Calculated properties

r2SCAN predicts that C14 Laves phase KAu₂(101̄2) has a vacuum work function of 2.33 eV.
r2SCAN predicts that KPt₅(112̄0) [P6/mmm] has a vacuum work function of 4.33 eV.